First-principles data

When N_C in hexagonal hafnium tantalum aluminum carbide (HfTa2AlC2) [P6_3/mmc, #194] (1-in-16 replacement) is calculated with DFT-r2SCAN, the cell length a is 3.138 Å, the c is 19.22 Å, the mean dopant-site bond length (CN = 6) is 2.242 Å and the atomic volume change ΔΩ/Ω_0 is -0.340 %.

When the (010) facet of monoclinic Ag2 Ge1 Hg1 Se3 Te1 [Cm, #8] (4.2 Å slab) is calculated with DFT-r2SCAN, the average nearest-neighbor distance ⟨d_NN⟩ is 2.414 Å, the vertical distance between the film's topmost and bottommost nuclei is 4.145 Å and the shortest interatomic distance d_min is 2.259 Å.